[DFT-PBEsol] RuCu8 (I4/mmm): volume = 11.6 Å³/atom
[DFT (LDA)] Y4SnGeSe2 (P2/m): density of states within about 0.2 eV of the Fermi level = 0.282 states/eV per atom